Simulation summary

We ran PBEsol on HSE06 geometries on a Si dangling bond (backed by three Si, a centre of the Pb family) (charge -1; 0.7 Å into the Si from the interface; nearest its centre are Si at 0.0 Å, Si at 2.3 Å and Si at 2.4 Å) in a stack of SiO2 on Si(001) under 1.5% biaxial tension (remark: atoms' shifts narrowly missed their lab check; one small model of the interface) and found that its initial-state contribution to the defect-induced Si 2p binding-energy shift ΔEB of an individual atom 4.1 Å from the defect center (algebraically higher of 2 distinct shifts at that distance) is -0.36 eV and its defect-induced Si 2p core-level binding-energy shift without final-state effects, for an individual atom 4.2 Å from the defect centre is -0.39 eV.